At the r2SCAN level, tetragonal Sr<sub>4</sub>AsBiO in I4mm shows a lowest zone-center optical phonon frequency (negative if imaginary) of 62.10 cm-1, a mean clamped-ion dielectric constant of 7.352, a mean phonon thermal conductivity κ<sub>ph</sub> at a temperature of 300 K of 1.810 W/(m K), a 300 K lattice thermal conductivity (LTC) transverse to the c axis of 1.981 W/(m K), a κ<sub>ph</sub> ∥ c at room temperature of 1.468 W/(m K) and an isotropic average of the lattice thermal conductivity tensor at room temperature in the absence of isotopic disorder of 1.814 W/(m K).